First-principles data

AgPd3Sb4Sr2 (P-4m2, No. 115) / r2SCAN meta-GGA / C11 105 GPa / C12 52.8 GPa / C13 66.6 GPa / C33 113 GPa / C44 22.3 GPa / C66 22.4 GPa
C13H8N2O5 (Fdd2, No. 43) / r²SCAN+rVV10 / principal EFG component Vzz at the N site -2.52 ×10²¹ V/m² / EFG asymmetry (N) 0.02 / N NQCC (absolute value) 1.24 MHz / frequency of the uppermost N NQR line 0.940 MHz